Simulation summary

compound	system	method	remark	result
an O vacancy with added H near the interface of amorphous SiO2 on amorphous InGaZnO4 (model 2)	3.2 Å into the amorphous InGaZnO4 from interface 1	HISS	one site in one model; a metastable level in HSE06; the passivant doesn't stay bonded at the defect; includes a wider rearrangement of the stack; the same calculation in HSE06 missed its lab check	Et − Ev (+2/+1), a-InGaZnO4 1.69 eV
O vacancy decorated with NH near the interface of amorphous Al2O3 on amorphous InGaZnO4	1.5 Å into the amorphous InGaZnO4 from interface 1	r²SCAN	one site in one model; the glass itself may hold the carrier; the passivant doesn't stay bonded at the defect; includes a wider rearrangement of the stack; the same calculation in HSE06 missed its lab check	Et − Ev (+4/+2), a-InGaZnO4 0.35 eV